Within SevenNet-l3i5 (machine-learned potential), Si2GeO6 [C222] is found to have a volume of 14.9 Å³/atom.